β-silicon carbide, O dopant on a C site adjacent to C on the Si site, 3C polytype, charge +1, spin 1/2, about C3v symmetry, nucleus: Si with 4 C at 1.87 to 1.94 Å, 3.05 Å from the atom with the most spin, mean of 6 alike by r2SCAN on HSE06 geometries → local spin population from Voronoi analysis 0.019 electrons